CsAg2Te2 (I4/mmm), slab: large by r2SCAN meta-GGA (remark: −0.52 eV on another face) -> adsorption energy of HCOO by r2SCAN -0.78 eV
Ag7Ga6Te13 (C2221, No. 20) by r2SCAN meta-GGA (remark: −1.16 eV on another face) -> adsorption energy of HCOO by r2SCAN -0.46 eV